Calculated properties

Cd1 K2 S4 Sn1 (space group No. 121) | PET-MAD-S 1.6 (machine-learned potential) | shear modulus (Hill average) 15.31 GPa | Young's modulus (Hill average) 38.64 GPa | elastic constant C11 47.57 GPa | elastic constant C12 11.07 GPa | elastic constant C13 11.21 GPa | elastic constant C33 91.33 GPa
Cd1 Mg2 S1 Se3 Zn1 (space group No. 8) | PBEsol | shear modulus (Hill average) 18.28 GPa | Young's modulus (Hill average) 49.35 GPa | highest zone-centre vibration of the computed cell 328.3 cm⁻¹ | energy of mixing from Mg2CdZnSe4 and Mg2CdZnS4 in the I-42m structure 3.155 meV/atom | Poisson's ratio (Hill average) 0.350 | longitudinal speed of sound in a polycrystal 4.361 km/s
Au1 Sr1 Zn1 (space group No. 74) | PET-OMat-S (machine-learned potential) | shear modulus (Hill average) 19.33 GPa | Young's modulus (Hill average) 51.05 GPa | Poisson's ratio (Hill average) 0.320 | longitudinal speed of sound in a polycrystal 2.966 km/s | transverse speed of sound in a polycrystal 1.525 km/s | elastic Debye temperature 178.0 K
As2 C1 In3 Zr6 (space group No. 8) | MACE-MPA-0 (machine-learned potential) | shear modulus (Hill average) 46.32 GPa | Young's modulus (Hill average) 119.7 GPa | highest zone-centre vibration of the computed cell 389.3 cm⁻¹ | energy of mixing from Zr2InAs and Zr2InC in the R3m structure 42.46 meV/atom | Poisson's ratio (Hill average) 0.292 | longitudinal speed of sound in a polycrystal 4.777 km/s
Ag2CuTaTe4 (space group P-42m) | SevenNet-l3i5 (machine-learned potential) | shear modulus (Hill average) 8.32 GPa | Young's modulus (Hill average) 21.14 GPa | elastic constant C11 24.02 GPa | elastic constant C12 9.90 GPa | elastic constant C13 10.03 GPa | elastic constant C33 30.51 GPa
Ag2 Ge1 Mg1 O4 (space group No. 82) | PET-MAD-S 1.6 (machine-learned potential) (remark: doubtful: the cell is unstable against strain in DFT) | shear modulus (Hill average) 15.18 GPa | Young's modulus (Hill average) 43.37 GPa | elastic constant C11 126.1 GPa | elastic constant C12 101.6 GPa | elastic constant C13 87.80 GPa | elastic constant C33 108.9 GPa
Ag1 Cd2 Ga1 Se4 (space group No. 82) | PBEsol | shear modulus (Hill average) 16.96 GPa | Young's modulus (Hill average) 46.20 GPa | elastic constant C11 69.34 GPa | elastic constant C12 49.09 GPa | elastic constant C13 49.15 GPa
C1 Ti1 V1 (space group No. 31) | PET-OMAD-S (machine-learned potential) | shear modulus (Hill average) 96.50 GPa | Young's modulus (Hill average) 246.6 GPa | Poisson's ratio (Hill average) 0.278 | longitudinal speed of sound in a polycrystal 7.690 km/s | transverse speed of sound in a polycrystal 4.265 km/s | elastic Debye temperature 625.5 K
Bi1 Cu1 O2 (space group No. 194) | SevenNet-l3i5+D3(BJ) (machine-learned potential) | shear modulus (Hill average) 18.25 GPa | Young's modulus (Hill average) 51.76 GPa | elastic constant C11 123.1 GPa | elastic constant C12 69.79 GPa | elastic constant C13 100.2 GPa | elastic constant C33 243.8 GPa
Cd1 Ge1 In4 O8 (space group No. 160) | SevenNet-l3i5 (machine-learned potential) | shear modulus (Hill average) 34.27 GPa | Young's modulus (Hill average) 93.10 GPa | elastic constant C11 172.8 GPa | elastic constant C12 88.63 GPa | elastic constant C13 81.82 GPa | elastic constant C33 142.8 GPa
Ag3 Al2 Sn1 Sr6 (space group No. 5) | MACE-MPA-0 (machine-learned potential) | shear modulus (Hill average) 11.37 GPa | Young's modulus (Hill average) 29.51 GPa | highest zone-centre vibration of the computed cell 213.6 cm⁻¹ | energy of mixing from Sr2AgAl and Sr2AgSn in the Amm2 structure 0.223 meV/atom | Poisson's ratio (Hill average) 0.298 | longitudinal speed of sound in a polycrystal 3.061 km/s
Mg1 Sb4 Si2 Zn1 (space group No. 82) | PET-MAD-S 1.6 (machine-learned potential) | shear modulus (Hill average) 26.41 GPa | Young's modulus (Hill average) 67.39 GPa | elastic constant C11 75.86 GPa | elastic constant C12 38.39 GPa | elastic constant C13 38.15 GPa | elastic constant C33 70.48 GPa